Pb3CdS2Se2 (space group R3m) | r2SCAN (remark: without LO-TO splitting) | ω_max(Γ) 234 1/cm
Ni2 P2 Sr1 (space group I4/mmm, #139) | HISS | calculated VBM–CBM gap 0.00 eV; vs expt.: Ni2 P2 Sr1 (phase not stated): band gap 0 eV (a metal, no gap)
Zr6InGa (space group Pm-3) | PBEsol | ΔH_f -0.30 eV/atom
tungsten diarsenide (space group C2/m, #12), (001)-plane biaxial strain: +1% | CHGNet 0.3.0 (machine-learned potential) | average volume per atom 17.6 Å3/atom